Zr2BeAl3 [R-3m], (02-21) surface
functional: r²SCAN
vacuum work function: 4.03 eV

Zr10Ga4Sn3N [P31m, trigonal], spin polarization neglected
functional: r²SCAN
crystallographic density D_x: 7.20 g/cm³
crystal binding energy relative to isolated atoms: 5.35 eV atom⁻¹
density of states at the Fermi level: 0.446 per eV per atom

BaCu2O2 [I4_1/amd, tetragonal]
functional: HSE06
computed smallest valence-to-conduction band separation at the same k-point: 2.60 eV
computed band-gap energy (incl. SOC): 2.57 eV

CsAgHfTe3 [P2_1/m, monoclinic], elements: metals
functional: r²SCAN+rVV10
formation energy of the most stable exchange antisite pair: 1.58 eV